Simulation summary

| crystal | symmetry | case | theory | remark | result |
|---|---|---|---|---|---|
| ScAlN₂ | Pmc2₁, no. 26 | Nᵢ | r2SCAN with HSE06 band edges | - | charge-state transition level (-/3-) referenced to the VBM 3.60 eV; charge-state transition level (-/3-) under the CBM 0.63 eV |
| BaBiSbO6 | P-31c | Sn on Bi's site | HSE06 | further charges may be stable | charge-state transition level (0/-) referenced to the VBM 1.24 eV; charge-state transition level (0/-) under the CBM 2.12 eV |